| formula | space group | case | theory | remark | ω_max(Γ) [cm-1] |
|---|---|---|---|---|---|
| Mg₃CdSe₄ | P4̄m2 | - | DFT-HSE06 | without LO-TO splitting | 324 |
| Sr₃AuN | Pm3̄m | - | DFT-HSE06 | without LO-TO splitting | 235 |
| AuCuAsO₄ | I4̄ | - | DFT-PBEsol | without LO-TO splitting | 713 |
| L12 VPd₃ | - | +0.8% isotropic strain within the (111) plane | DFT-r2SCAN | not the ground state; without LO-TO splitting | 209 |